{"compound": "Cs3NdSb2O6", "space_group": "P-3m1", "method": "a thermal average over PBEsol's bands (fitted to HSE06's)", "HSE06 conductivity effective mass of electrons [m0]": 1.585}
{"compound": "Ga3AlO6", "space_group": "R3", "system": "carriers: electrons", "method": "a thermal average over PBEsol's bands (fitted to HSE06's)", "HSE06 conductivity effective mass of electrons [m0]": 0.305}
{"compound": "ZnAl2SnAs4", "space_group": "I-4", "system": "carriers: electrons", "method": "a thermal average over PBEsol's bands (fitted to HSE06's, with spin-orbit coupling)", "HSE06 conductivity effective mass of electrons [m0]": 0.182}
{"compound": "GeBr2Cl2", "space_group": "F-43m", "system": "carriers: electrons", "method": "a thermal average over PBEsol's bands (fitted to HSE06's)", "HSE06 conductivity effective mass of electrons [m0]": 0.436}